First-principles data

* gas-phase reaction Zr(N(CH3)2)4 + Si(OH)(NH2)3 → Zr(OSi(NH2)3)(N(CH3)2)3 + HN(CH3)2, second reactant: a molecular model of a silanol on nitride; surface modeled: silicon nitride: ωB97X-D3(BJ) newly formed H–N bond distance in product 2 1.01 angstrom, H–N Mayer bond order in the second product (new bond) 0.98
* CH3I adsorbed on Al-terminated θ-CuAl2(001): optB88-vdW//rev-vdW-DF2 (remark: the same calculation in rev-vdW-DF2 missed its lab check) adsorption energy E_ads (negative = bound) -0.55 eV, formation energy relative to CH4(g), HI(g) and H2(g) 0.08 eV
* clean tetragonal SrTiO3(001) with SrO as the outermost layer, etch step *Sr + *OH + HBr(g) → *Sr-Br + H2O(g) (HBr turning OH into H2O, with its Br going to Sr; once the site has reacted with 1 HBr), 1.21 nm² cell: ωB97M-V//r2SCAN+rVV10 (remark: not checked against measurements; a barrierless path may exist; a higher saddle may lie on the way; no saddle was found) transition-state energy relative to the initial state of the path 1.05 eV
* AlB2-type YB2 (P6/mmm, No. 191): r2SCAN cell length a 3.299 angstrom, c-axis length 3.866 angstrom [experiment: a = 3.3 Å (AlB2 type)]
* dehydrated a-SiO2 (strained, exposed Si sites, 1.4 free OH nm⁻²), surface Si atom (bonded to 3 O, and to F of the adsorbate; 1.5 Å below the adsorbate-free surface's top heavy atom) beside reacted HfF4 (split into F2Hf (on O) and 2 × F (on Si)), coverage 0.69 per nm²: r2SCAN+rVV10 (remark: one small patch, and a learned potential made the glass; the surface is metastable, as it has a lower form; other products may be lower) min. Si-O bond distance 1.62 angstrom, distance from Si to its farthest bonded O neighbor 1.65 angstrom, length of the Si-F bond to the adsorbed species 1.58 angstrom
* TiC (Fm-3m, No. 225), vacancy-mediated migration of Ni, on C's site, paired with a vacancy of C: r2SCAN (remark: not checked against measurements) impurity–vacancy binding energy (positive if attractive) 0.21 eV
* gas-phase reaction Sn(NMe2)2(OiPr)2 → Sn(NMe2)2(OiPr) + OiPr: r2SCAN-D4//PBE0-D3(BJ) (remark: not checked against measurements) reaction enthalpy for bond cleavage at 298 K 271.8 kJ/mol
* V_O defect in amorphous InGaZnO4, 168-atom sample no. 2: HISS + transition-state theory with r2SCAN prefactors (remark: a learned potential made the glass; not checked against measurements) log10 of the effective defect diffusivity in cm²/s at 100 °C, Fermi level at the conduction band minimum, including trapping at charge 0 -21.3, log10 of the effective defect diffusivity in cm²/s at 200 °C, Fermi level at the conduction band minimum, including trapping at charge 0 -17.0, log10 of the effective defect diffusivity in cm²/s at 300 °C, Fermi level at the conduction band minimum, including trapping at charge 0 -14.3, log10 of the effective defect diffusivity in cm²/s at 400 °C, Fermi level at the conduction band minimum, including trapping at charge 0 -12.5
* breakdown of CHCHCHC* into CHCHC* and CH* on an Ru(0001) surface carrying a preadsorbed O layer of 11.8 atoms per nm², 1.02 nm² cell: rev-vdW-DF2 (remark: this method missed its lab check on clean surfaces' barriers; the layer rearranges into a higher form than its reference, and a lower one may exist) reverse reaction barrier with respect to separately adsorbed products 0.85 eV
* elementary step HF* → F* + H* on the Ru/Si-terminated (110) surface of RuSi in the CsCl structure: harmonic transition-state theory on optB88-vdW//rev-vdW-DF2 (remark: the same calculation in rev-vdW-DF2 missed its lab check on barriers) lg(k_fwd/s⁻¹) at 200 °C 6.5, lg(k_fwd/s⁻¹) at 300 °C 7.3, lg(k_fwd/s⁻¹) at 400 °C 7.8, base-10 logarithm of the per-site reverse rate constant in s⁻¹ at 300 °C and unit coverages -0.3, reactive sticking coefficient at 300 °C (log10) -4.5
* antipolar orthorhombic (Pbca) HfO2 doped with 3.12 cat.% Mn, charge-compensated by oxygen vacancies on 1.56% of the O sites, stress-free, one quasi-random Hf31MnO63 cell: r2SCAN+rVV10 cell volume per cation 32.93 Å^3, total spin moment of the supercell, FM-initialized 5 μ_B
* Si(111), with one Cl on each top Si atom, recoil ejection of SiCl from the surface, kick 25° from the outward normal at a random open azimuth to the group SiCl as a whole, which has 3 Si-Si bonds to the surface and whose Si lies 2.06 Å below the highest atom, 1.15 nm² cell at 0 K: PBEsol on r2SCAN geometries (remark: the same calculation in r2SCAN missed its lab check on differences between elements' cohesive energies) unrelaxed removal energy of neutral SiCl (all atoms fixed) 5.94 eV
* the gas-phase ion-pair formation e⁻ + PH2(SiMe3) → PH(SiMe3)⁺ (rearranged) + H⁻ + e⁻: B2GP-PLYP-D3(BJ)//ωB97X-D3(BJ) (remark: not checked against measurements) thermodynamic energy threshold E_thr at 0 K 10.06 eV
* RuAl (Pm-3m, No. 221), free-standing 0.78 nm thick (111) film, 9 atomic layers, both faces Al-terminated, with 6.5 H atoms/nm² adsorbed in an ordered layer on the top face, 300 K, current along [1-21]: PBEsol on rescaled r2SCAN geometries (remark: not checked against measurements) ballistic conductance per unit width at E − E_F = -0.2 eV 6.93 G₀/nm, ballistic conductance per unit width at E − E_F = -0.1 eV 6.82 G₀/nm, ballistic conductance per unit width at E − E_F = +0.1 eV 6.08 G₀/nm, ballistic conductance per unit width at E − E_F = +0.2 eV 6.49 G₀/nm
* amorphous 2:3:1 indium-gallium-zinc oxide, O atom (bonded to 2 In, 1 Ga and 1 Zn; 3.56 Å from the defect) at an O vacancy holding one H (charge -1; as H on metal; the missing O was bonded to 2 In, 1 Ga and 1 Zn; nearest metals In at 1.5 Å, In at 1.8 Å, In at 2.6 Å, In at 2.8 Å and Ga at 3.4 Å): r2SCAN (remark: not checked against measurements; a learned potential made the glass; metals trap two of the electrons, and in HSE06 such forms are almost never as stable as charge +1; without the cell's charged background, about 0.2 eV higher per unit of positive charge; with the core hole its sign may differ) initial-state O 1s core-level binding energy shift relative to the O average in the defect-free film 0.45 eV, O 1s binding energy shift in the initial-state approximation, relative to the same atom without the defect 0.11 eV
* beta-SiC, C-site Pd (Pd_C), charge +2: PBEsol (remark: from a small supercell, whose images affect the defect strongly) isotropic on-site force constant of Pd 17.0 eV/Å²
* amorphous 1:4:1 indium-gallium-zinc oxide, O atom (bonded to 1 In, 1 Ga and 1 Zn; 2.66 Å from the defect) at an O vacancy (charge +2; the missing O was bonded to 3 Ga; nearest metals Ga at 2.0 Å, Ga at 2.1 Å, Ga at 2.2 Å, Ga at 2.9 Å and Ga at 3.5 Å): r2SCAN (remark: not checked against measurements; a learned potential made the glass; includes a lasting rearrangement of the glass; without the cell's charged background, about 0.2 eV higher per unit of positive charge; with the core hole its sign may differ) initial-state O 1s core-level binding energy shift relative to the O average in the defect-free film -0.05 eV, O 1s binding energy shift in the initial-state approximation, relative to the same atom without the defect 0.40 eV
* gas-phase dissociative electron attachment e⁻ + Et2S2 → CH3CH2SSCH2⁻ + CH3, parent molecule: diethyl disulfide: PBE0-D3(BJ)//ωB97X-D3(BJ) (remark: not checked against measurements) thermodynamic energy threshold E_thr at 0 K 2.01 eV
* α-quartz GeO2 (P3_121, No. 152), Ge-site B (B_Ge), charge +1, spin 1, about C1 symmetry: DD-PBE0 on HSE06 geometries (remark: a lower, rearranged state exists) total spin population on the B atoms -0.04 electrons, total spin population on the Ge atoms -0.02 electrons, total spin population on the O atoms 2.06 electrons
* amorphous 1:2:1 indium-gallium-zinc oxide, O atom (neighbours Ga at 1.91 Å (which has 3 O), Zn at 1.97 Å (4 O), Zn at 2.04 Å (4 O), In at 2.47 Å (6 O); 3.07 Å from the defect) at an O vacancy (charge +1; the missing O was bonded to 1 In and 2 Ga; nearest metals Ga at 1.6 Å, Ga at 2.8 Å, In at 2.8 Å, In at 2.9 Å and Zn at 3.2 Å): r2SCAN (remark: a learned potential made the glass; this form is never the stable one in HSE06) local s spin magnetization inside the PAW sphere 0.005 electrons, p-electron spin moment of the atom within its PAW sphere 0.051 electrons
* gas-phase dissociation MgCl(SMe)⁺ → MgCl + SMe⁺: ωB97M-V//ωB97X-D3(BJ) (remark: not checked against measurements) dissociation energy at 0 K 3.62 eV
* pristine Cu(111), inhibitor layer of HCOOH (bound by HCOOH → CHO2* + ½ H2), 1.48 nm² cell: r2SCAN+rVV10 (remark: this method missed its lab check on layers' densities and losses) reaction energy per molecule for raising the grafting density from 0 to 0.7 nm⁻² -0.81 eV, reaction energy per molecule for raising the grafting density from 0.7 to 1.3 nm⁻² -0.86 eV, reaction energy per molecule for raising the grafting density from 1.3 to 2 nm⁻² -0.94 eV, reaction energy per molecule for raising the grafting density from 2 to 2.7 nm⁻² -0.87 eV, reaction energy per molecule for raising the grafting density from 2.7 to 4 nm⁻² -0.86 eV, reaction energy per molecule for raising the grafting density from 4 to 4.7 nm⁻² -0.82 eV
* Si3H8 adsorbed on the hydroxylated (0001) surface of α-Al2O3, with 15.3 bridging OH groups per nm², coverage 0.73 per nm², intact: r2SCAN+rVV10 shortest adsorbate-surface H···H contact (non-bonded) 1.88 angstrom, largest-magnitude change in Si-Si bond length on adsorption (signed) 0.010 angstrom
* SrTiO3 perovskite (2 Nd_Sr + 1 Sr vacancy per 4 f.u.), lowest arrangement found, stress-free, space group Cm, pseudocubic axes a ≤ b ≤ c: r2SCAN+rVV10 (remark: this method missed its lab check; the cell is polar, so this may be a frozen ferroelectric's response; omits the quantum motion that keeps real SrTiO3 non-polar) soft TO mode frequency for E ∥ a 55 cm⁻¹, polar soft-mode frequency ω_SM along b 138 cm⁻¹, wavenumber of the soft transverse optical phonon polarised along c 71 cm⁻¹, proportion of the ionic dielectric response along a arising from the soft phonon 0.63, proportion of the ionic dielectric response along b arising from the soft phonon 0.24, ratio of the soft-mode dielectric strength to the ionic permittivity along c 0.27